HSE06 hybrid DFT gives pyrochlore La2Hf2O7 a calculated smallest direct band-gap energy Eg,dir of 6.00 eV.
a hydrogen-like model (on r²SCAN+rVV10's band mass) gives a chlorine substitutional on selenium (ClSe) in Y4As2Se3 in P-3m1 (remark: a hydrogen-like estimate) a chlorine donor binding energy of 0.03 eV and a depth of the defect's deepest level from the nearer band edge of 0.03 eV.
r²SCANh gives Na6WN4 in P6_3mc a calculated smallest direct band-gap energy Eg,dir of 2.74 eV, a calculated energy gap including spin-orbit interaction of 2.74 eV, a mass per unit volume of 3.91 g/cm3 and a decomposition energy ΔEd (compound minus competing phases) of -44 meV atom⁻¹.
r²SCAN+rVV10 gives La8SiTe7 in Fm-3m a mass per unit volume of 6.30 g/cm3, a decomposition energy ΔEd (compound minus competing phases) of 2 meV atom⁻¹, an energy of cohesion of 5.27 eV atom⁻¹ and an electronic density of states at the Fermi level N(EF) of 0.55 per eV per atom.
r²SCAN+U predicts that a neutral oxygen vacancy defect (VO) in Hg4Ti6Ta4O25 in P2/c has a net magnetic moment of the vacancy supercell relative to the pristine supercell of 0.00 μ_B.
BEEF-vdW, on RPBE's structures gives anatase TiO2(1 0 1) in I4_1/amd (slab: large) a H2O adsorption energy (BEEF-vdW) of -0.60 eV, a NH3 adsorption energy (BEEF-vdW) of -0.87 eV and a ΔΔE_ads(H2O − NH3) calculated with BEEF-vdW of 0.27 eV.
r²SCAN+rVV10 predicts that Ag2ZrCl6 in P4_2/mnm (face: (0 0 1)) has a relative area of the {001} form in the equilibrium morphology of 3 %.
r²SCAN+U gives Sr8Ti7O20(O2)2 in Cmce a mass per unit volume of 5.03 g/cm3 and a decomposition energy ΔEd (compound minus competing phases) of 52 meV atom⁻¹.
HSE06 hybrid DFT gives Rb2TeO3 in P21/c a calculated smallest direct band-gap energy Eg,dir of 5.08 eV.
Experimentally, Lu2S3 (corundum, R-3c) has a band gap of 3.18 eV. G0W0 with spin-orbit coupling predicts that Lu2S3 in R-3m has a calculated band gap of 3.65 eV.
DFT (PBEsol) predicts that SrMgCdP2(1 3 -1) in Cm has a surface energy per unit area of 0.57 J m-2.
r2SCAN meta-GGA predicts that YFeGe2 in P2_1/m has a calculated band gap of 0.00 eV.
r²SCAN+U+rVV10 predicts that the (011) surface of β-Cu2V2O7 in C2/c has a VBM depth below vacuum of 8.17 eV.
HSEsol predicts that ZnBe4O5 in Cmc21 has a magnetization M of 0.00 Bohr magnetons per atom.
r2SCAN meta-GGA gives Tl2WO4(0 0 1) in C2 an Ead for H2O adsorption of -0.52 eV.
r²SCAN+rVV10 gives Th2CAs in P63/mmc a mass per unit volume of 9.86 g/cm3, a decomposition energy ΔEd (compound minus competing phases) of 85 meV atom⁻¹, an energy of cohesion of 6.81 eV atom⁻¹ and an electronic density of states at the Fermi level N(EF) of 0.52 per eV per atom.
r2SCAN meta-GGA gives CaScGaSiO6 in P2_1/c a shear modulus of 63 GPa and a Young's modulus (Y) of 160 GPa.
r2SCAN meta-GGA gives Sr4Ir6O19 in I23 an atomic volume of 13.8 Å^3/atom.
r2SCAN meta-GGA gives Re4MnC3 in P-6m2 a largest site-resolved magnetic moment of 2.28 μ_B, a magnetization of 0.00 T, a magnitude of the spin polarization at the Fermi level of 0.00 % and an E(lowest non-FM order) − E(FM) of -152 meV per magnetic atom.
r²SCAN+rVV10 gives Pr2ZrS5 in Pnma an enthalpy of formation of -2.24 eV atom⁻¹.
r2SCAN meta-GGA gives Sr2Zr10Bi2N5 in I-4m2 a calculated band gap of 0.00 eV.
r2SCAN meta-GGA predicts that the (211) surface of TiTa2 in P42/mnm has a surface energy per unit area of 2.49 J m-2.
In the lab, In2O3 (R-3c) shows an optical gap of 3.7 eV (corundum (α)). G0W0 with spin-orbit coupling predicts that corundum-type In2O3 has a calculated band gap of 2.99 eV.
r2SCAN meta-GGA predicts that Sr2MnFe3As4(0 0 1) in P4_2/mcm has a work function of 1.26 eV.